First-principles data

compound	symmetry	method	result	measured
BaVO₃F	Pnma, No. 62	HSE06 hybrid DFT	calculated band gap 4.47 eV	-
NbBeZnB₂	I4̄m2, No. 119	r2SCAN meta-GGA	energy of formation -0.22 eV/atom	-
Hg3TaOF5	P1	HSE06 hybrid DFT	calculated band gap 2.68 eV	-
CaPb₃Br₈	P4̄3m, No. 215	r2SCAN+rVV10	density 5.59 g/cm³; energy above competing phases 53 meV/atom; cohesive energy 3.26 eV/atom	-
CaSiBr	P3̄m1, No. 164	r2SCAN+rVV10	calculated band gap 0.00 eV	-
K₇Sr₂P	P3̄m1, No. 164	r2SCAN, for the best-conducting or the mean polarisation	energy of the lowest plasmon for the best-conducting or the mean polarisation 2.52 eV	-
scandium orthovanadate	P2/c, No. 13	r2SCAN+rVV10	lowest optical vibration at Γ 93 cm⁻¹; highest vibration at Γ, with the longitudinal shift 915 cm⁻¹; mean frequency of the polar vibrations 119 cm⁻¹	-
2H-molybdenum(IV) selenide	-	r2SCAN+D4	density 6.13 g/cm³; energy above competing phases 22 meV/atom	density 6.9 g/cm³
RbLiCu2Cl4	I222	r2SCAN+rVV10	calculated least direct gap 3.23 eV	-
YNiSi	Pnma, No. 62	r2SCAN, from the optical spectrum	plasma energy of the free electrons 3.47 eV	-
Lu₅YNiCu₃	P4mm, No. 99	DFT (PBEsol)	net moment 0.00 μB/atom	-
MgTiN₂	R3̄m, No. 166	r2SCAN, averaged at 300 K	mean hole mass 0.49 mₑ	-
YNbB₄	P6/mmm, No. 191	r2SCAN meta-GGA	energy of formation -0.79 eV/atom	-
Bi(CO₃)F	Pnma, No. 62	HSE06 hybrid DFT	static permittivity 19.4	-
Rb₂KPtH₃	P4/mmm, No. 123	r2SCAN meta-GGA	electronic permittivity by r2SCAN 3.82	-
GaGe₂Te	P3̄m1, No. 164	r2SCAN+D4	net moment 0.00 μB/atom	-
Li₂MoAgB₄	P6̄m2, No. 187	r2SCAN meta-GGA	energy of formation -0.31 eV/atom	-
alpha′-FeCo	-	DFT (PBEsol)	phonon-limited resistivity at 300 K along the best direction 2.44 μΩ cm; mean spin polarisation of a current that phonons alone scatter 94 %; size of the mean spin polarisation of a current that phonons alone scatter 94 %; largest spin polarisation along any direction of a current that phonons alone scatter 94 %	-
CsCuCd₂Te₃	Ama2, No. 40	r2SCAN+rVV10	volume 34.1 Å³/atom	-
SrOsSi₃	I4mm, No. 107	r2SCAN meta-GGA	net moment 0.00 μB/atom	-
melilite-type Sr₂MnSi₂O₇	-	r2SCAN meta-GGA	mean linear thermal expansion at 300 K in the full quasi-harmonic approximation by r2SCAN 9.8 10⁻⁶/K; share of the positive part of the expansion at 300 K that modes with a negative Grüneisen parameter cancel, by r2SCAN 1 %	-
Li₂Be₂O₃	C2/m, No. 12	DFT (PBEsol)	calculated least direct gap 5.53 eV	-
CuZnGa2	P4/mmm	r2SCAN meta-GGA	volume 14.6 Å³/atom	-
α-palladium dichloride	Pnnm, No. 58	r2SCAN+rVV10	net moment 0.00 μB/atom	-